Task: estimate the HSE06 result for calcium on the zinc site in Cu2GeTe4Zn (I-4, no. 82) (site fraction 1/4) (remark: doubtful).
Answer: theoretical widest band gap in the vicinity of the Fermi level 0.797 eV

Task: estimate the r2SCAN+rVV10 result for NiCu4 (I4/mmm).
Answer: near-Fermi-level density of states (DOS, window half-width ≈ 0.2 eV) 0.476 states/eV per atom

Q: What does r²SCAN give for the (001) surface of ZnTa2O6 (P42/mnm) (13.7 Å film)?
A: The surface energy γ is 2.16 J m-2.

Q: What does PET-OMat-S (machine-learned potential) give for Nb2VW (Fm-3m, no. 225) (remark: without LO-TO splitting)?
A: The highest Γ-point phonon frequency is 238 cm^-1.

Q: What does PET-OMat-S (machine-learned potential) give for a neutral Al-on-Ga antisite in In2GaAlN4 (P-42m) (32-atom cell, from the pure elements)?
A: The formation energy is -1.79 eV.

Task: estimate the PET-OMAD-S (machine-learned potential) result for the (110) surface of YHfIr2 (P4/mmm) (4.5 Å film).
Answer: surface energy γ 1.49 J m-2

Q: What does HISS give for BaYPd2Ga2 (P-3m1)?
A: The near-Fermi-level density of states (DOS, window half-width ≈ 0.2 eV) is 0.608 states/eV per atom.

Task: estimate the LDA result for Sr3Cu2Zn2As4 (P-3m1).
Answer: near-Fermi-level density of states (DOS, window half-width ≈ 0.4 eV) 0.071 states/eV per atom